DFT results

At the r2SCAN+rVV10 level, the potassium zinc indium bromide K3ZnIn3Br8 (R-3m, No. 166) shows an absolute value of eQV_zz/h at the zinc nucleus of 0.358 MHz, a highest zero-field quadrupole resonance frequency of the Zn nuclei of 0.107 MHz, an In-site V<sub>zz</sub> of 2.69 ×10²¹ V/m², a quadrupole asymmetry parameter for indium of 0.65, an absolute value of eQV_zz/h at the indium nucleus of 50.2 MHz and a highest zero-field quadrupole resonance frequency of the In nuclei of 8.07 MHz.
At the DFT-r2SCAN level, Zn<sub>3</sub>Rh<sub>4</sub>V (Pmmm) shows a mean Bader charge on vanadium atoms of 1.29 e, a mean Bader charge on rhodium atoms of -0.64 e and a mean Bader charge on zinc atoms of 0.42 e.
At the DFT-HSE06 level, SmTl<sub>9</sub>Te<sub>6</sub> (I4/m) (remark: 4f levels left out) shows a computed band-gap energy of 0.7 eV.
At the r2SCAN+rVV10 level, La<sub>6</sub>As<sub>3</sub>TeSe<sub>2</sub> (C2/m) shows a CIELAB lightness L* of 57, a redness (a*) of -9, a b* value of -4 and a colour coordinate C* (CIELAB) of 10.
At the DFT-r2SCAN level, InCo<sub>2</sub>Y<sub>2</sub> (C2/c) shows a V/N of 20 Å³/atom.
At the DFT-r2SCAN level, TaCo2Cu (I4/mmm) shows a mean Co spin moment together with the spin it induces in its surroundings of 1 Bohr magnetons.
According to r2SCAN+rVV10, UBeCsSe<sub>3</sub> (Cmcm) has a nearest-neighbour bond length d(Be–Se) of 2.22 Å, a nearest-neighbour bond length d(U–Se) of 2.89 Å and a nearest-neighbour bond length d(Cs–Se) of 3.60 Å.
At the DFT-HSE06 level, RhMnGeO<sub>6</sub> (P4<sub>2</sub>nm) shows a computed minimum direct energy gap of 1.50 eV.